compound, system, theory, remark, result
otherwise H-passivated Si(110) surface, "reaction CH3* + H* → CH4(g) (recombinative desorption) at two bonded surface atoms (Si-CH3 and Si-H), surface cell area 1.25 nm²", transition-state theory on HSE06-D3(BJ)//r²SCAN+rVV10 with a CCSD(T) cluster correction, r2SCAN+rVV10 missed its lab check on barriers, log10(k/s⁻¹) from the start of the reaction path at 400 °C -10.5; log10(k/s⁻¹) from the start of the reaction path at 600 °C -5.0; log10(k/s⁻¹) from the start of the reaction path at 800 °C -1.6; log10(k/s⁻¹) from the start of the reaction path at 1000 °C 0.8
"a-SiO2 surface, OH coverage 4.1 nm⁻²", "etch step (*O)2SiF2 + HF(g) + HF(g) → (*O)SiF3 + *OH + HF(g) (HF breaking the Si-O back bond, with a second HF as the proton's relay), initial Si site coordination: 2 F at 1.58/1.58 Å + 2 O at 1.59/1.61 Å, A_cell = 1.45 nm²", transition-state theory on HSE06-D3(BJ)//r²SCAN+rVV10, "r2SCAN+rVV10 missed its lab check on barriers; one patch of a glass that a learned potential made; one site of one small amorphous model; the reference surface relaxed to a lower form; the surface is metastable, as it has a lower form", "base-10 logarithm of the forward rate constant in s⁻¹ at 25 °C, with the adsorbed state as the initial state -3.3; base-10 logarithm of the forward rate constant in s⁻¹ at 250 °C, with the adsorbed state as the initial state 2.8; base-10 logarithm of the forward rate constant in s⁻¹ at 600 °C, with the adsorbed state as the initial state 6.1"